Calculated properties

According to PBEsol, rhombohedral AlBe2La [R3m, rhombohedral] has a mass per unit volume of 4.30 g/cc and a density of states at the Fermi level of 0.48 per eV per atom.
At the r2SCAN+D4 level, Al2GeSe3Br2 [P-3m1] shows a mass per unit volume of 4.05 g/cc, an E_hull (compound itself excluded from the hull) of 10 meV/atom and a density of states at the Fermi level of 0.04 per eV per atom.
According to r²SCAN, YPd2BeSi [I4mm] has a mass per unit volume of 7.01 g/cc, an E_hull (compound itself excluded from the hull) of 73 meV/atom and a density of states at the Fermi level of 0.54 per eV per atom.
According to r²SCAN, rhombohedral Mo2ScB6 [R-3m, rhombohedral] has a mass per unit volume of 6.17 g/cc, a cohesive energy per atom of 6.43 eV atom⁻¹ and a density of states at the Fermi level of 0.325 per eV per atom.
According to r²SCAN, hexagonal SnIn4Ba [P6/mmm, hexagonal] has a mass per unit volume of 6.67 g/cc, a cohesive energy per atom of 2.81 eV atom⁻¹ and a density of states at the Fermi level of 0.418 per eV per atom.
At the r2SCAN+rVV10 level, monoclinic CaTe2Br [C2, monoclinic] shows a mass per unit volume of 4.71 g/cc, an E_hull (compound itself excluded from the hull) of 111 meV/atom and a cohesive energy per atom of 3.41 eV atom⁻¹.
According to r2SCAN+D4, orthorhombic antimony(III) bromide (SbBr3) [Pnma, orthorhombic] has a mass per unit volume of 4.35 g/cc and an E_hull (compound itself excluded from the hull) of -257 meV/atom. As measured, SbBr3 (alpha, P212121) has a density of 4.36 g/cm³ (calculated from X-ray cell).
At the r2SCAN+rVV10 level, proton-ordered ice Ic (dihydrogen monoxide) shows a mass per unit volume of 1.01 g/cc, an E_hull (compound itself excluded from the hull) of -343 meV/atom and a cohesive energy per atom of 3.57 eV atom⁻¹. Experimentally, H2O (hexagonal, P63/mmc) has a cohesive energy of 3.3365 eV per atom (0 K). Experimentally, H2O (ice Ih (hexagonal), P63/mmc) has a density of 0.92 g/cm³.
According to rev-vdW-DF2, α-GeTe [R3m] has a mass per unit volume of 6.03 g/cc and an E_hull (compound itself excluded from the hull) of -60 meV/atom. In experiments on it, the density is 6.2 g/cm³ (rhombohedral, low-temperature, experimental density).
According to r²SCAN, Mg3In2N [P-3m1] has a mass per unit volume of 4.66 g/cc, an E_hull (compound itself excluded from the hull) of 28 meV/atom, a cohesive energy per atom of 2.88 eV atom⁻¹ and a density of states at the Fermi level of 0.18 per eV per atom.
According to r2SCAN+rVV10, trigonal Cd2CaSb2 [P-3m1, trigonal] has a mass per unit volume of 5.94 g/cc, an E_hull (compound itself excluded from the hull) of -56 meV/atom and a cohesive energy per atom of 2.67 eV atom⁻¹.
According to rev-vdW-DF2, rhombohedral Hg3S3O4 [R3m, rhombohedral] has a mass per unit volume of 5.31 g/cc and an E_hull (compound itself excluded from the hull) of 23 meV/atom.
According to r²SCAN, tetragonal Ru2CaAs2 [I4/mmm, tetragonal] has a mass per unit volume of 7.19 g/cc, an E_hull (compound itself excluded from the hull) of -85 meV/atom, a cohesive energy per atom of 4.82 eV atom⁻¹ and a density of states at the Fermi level of 0.27 per eV per atom.
According to r²SCAN, orthorhombic Ni2ZrYGe4 [Immm, orthorhombic] has a mass per unit volume of 7.30 g/cc, an E_hull (compound itself excluded from the hull) of 7 meV/atom, a cohesive energy per atom of 5.02 eV atom⁻¹ and a density of states at the Fermi level of 0.32 per eV per atom.
According to r²SCAN, monoclinic antimonyl bromide (SbOBr) [P2_1/m, monoclinic] has a mass per unit volume of 4.58 g/cc, an E_hull (compound itself excluded from the hull) of 19 meV/atom and a cohesive energy per atom of 3.34 eV atom⁻¹.
At the r2SCAN+D4 level, rhombohedral Y4O5Cl2 [R-3m, rhombohedral] shows a mass per unit volume of 4.62 g/cc and an E_hull (compound itself excluded from the hull) of 30 meV/atom.